First-principles data

r2SCAN+rVV10 run on PdS₂O₅ in Cmcm, No. 63 finished: elastic tensor component C11 = 43.4 GPa, elastic tensor component C12 = 8.0 GPa, elastic tensor component C13 = 6.0 GPa, elastic tensor component C22 = 26.6 GPa, elastic tensor component C23 = 24.8 GPa, elastic tensor component C33 = 31.0 GPa
r2SCAN meta-GGA run on CaMg2F6 in C2/m finished: elastic tensor component C46 = 8.3 GPa
r2SCAN+rVV10 run on C₁₀H₂₂O₂Sn in P1̄, No. 2 finished: elastic tensor component C45 = 1.4 GPa, elastic tensor component C46 = -1.6 GPa, elastic tensor component C56 = 1.5 GPa
r2SCAN meta-GGA run on FeMo3S4 in P-1 finished: elastic tensor component C24 = 9.3 GPa, elastic tensor component C25 = 10.5 GPa, elastic tensor component C26 = -2.1 GPa, elastic tensor component C34 = -4.3 GPa, elastic tensor component C35 = 25.5 GPa, elastic tensor component C36 = -3.1 GPa
r2SCAN meta-GGA run on LaTaO4 in I41/a (remark: elastically unstable) finished: elastic tensor component C11 = 193 GPa, elastic tensor component C12 = 127 GPa, elastic tensor component C13 = 71.4 GPa, elastic tensor component C33 = 165 GPa, elastic tensor component C44 = 33.8 GPa, elastic tensor component C66 = 29.8 GPa
r2SCAN meta-GGA run on ScTiRh2 in P4/mmm (remark: elastically unstable) finished: elastic tensor component C11 = 252 GPa, elastic tensor component C12 = 131 GPa, elastic tensor component C13 = 136 GPa, elastic tensor component C33 = 254 GPa, elastic tensor component C44 = 58.1 GPa, elastic tensor component C66 = -18.3 GPa
r2SCAN meta-GGA run on CuIn2SbO6 in R3 finished: elastic tensor component C15 = 0.8 GPa
r2SCAN meta-GGA run on BiY₃O₇ in P1̄, No. 2 finished: elastic tensor component C44 = 75.0 GPa, elastic tensor component C55 = 74.1 GPa, elastic tensor component C66 = 82.6 GPa, elastic tensor component C14 = 2.4 GPa, elastic tensor component C15 = -1.9 GPa, elastic tensor component C16 = -2.4 GPa
r2SCAN+rVV10 run on Bi₂La₄N₂S in C2/m, No. 12 finished: elastic tensor component C46 = -1.9 GPa
r2SCAN meta-GGA run on Al₃Ca₂Ge in Pmm2, No. 25 finished: elastic tensor component C44 = 28.5 GPa, elastic tensor component C55 = 49.7 GPa, elastic tensor component C66 = 29.2 GPa
r2SCAN meta-GGA run on HfSc₆S₈ in Fm3̄m, No. 225 finished: elastic tensor component C11 = 220 GPa, elastic tensor component C12 = 32.0 GPa, elastic tensor component C44 = 42.0 GPa
r2SCAN meta-GGA run on RuTi₂ in I4/mmm, No. 139 finished: elastic tensor component C11 = 348 GPa, elastic tensor component C12 = 89.0 GPa, elastic tensor component C13 = 104 GPa, elastic tensor component C33 = 285 GPa, elastic tensor component C44 = 80.7 GPa, elastic tensor component C66 = 63.8 GPa
r2SCAN+rVV10 run on C12H9ClN2O4 in P-1 finished: elastic tensor component C11 = 30.6 GPa, elastic tensor component C12 = 11.9 GPa, elastic tensor component C13 = 12.7 GPa, elastic tensor component C22 = 18.1 GPa, elastic tensor component C23 = 12.4 GPa, elastic tensor component C33 = 29.6 GPa
r2SCAN meta-GGA run on Ga₃Ru₂Ni in Cmmm, No. 65 finished: elastic tensor component C44 = 100 GPa, elastic tensor component C55 = 121 GPa, elastic tensor component C66 = 94.9 GPa
r2SCAN meta-GGA run on Fe₃Ca₈N₈ in C2/m, No. 12 finished: elastic tensor component C46 = 3.0 GPa
r2SCAN meta-GGA run on Ga₃IrRu₂ in P4/mmm, No. 123 finished: elastic tensor component C11 = 363 GPa, elastic tensor component C12 = 174 GPa, elastic tensor component C13 = 170 GPa, elastic tensor component C33 = 362 GPa, elastic tensor component C44 = 109 GPa, elastic tensor component C66 = 117 GPa